Task: estimate the HSE06 result for a Si dangling bond (two C, one N back bonds) with the Si exchanged for B, near the nitrided SiO2–4H-SiC(11-20) interface (distance 0.7 Å from interface 2 into 4H-SiC) (remark: one site in one model; one charge is only metastable; this method missed its lab check).
Answer: ε(+1/0) − E_VBM, 4H-SiC -0.85 eV, ε(0/-1) − E_VBM, 4H-SiC 3.38 eV and ε(-1/-2) − E_VBM, 4H-SiC 3.83 eV